Calculated properties

We ran PBEsol at r2SCAN's lattice on Hf-site Nb neighboring N in an interstitial position in baddeleyite-type HfO₂ (q = +4, point group C1) and found that its mean separation of the defect's nitrogen atom from 3 neighbouring oxygen atoms is 1.419 Å.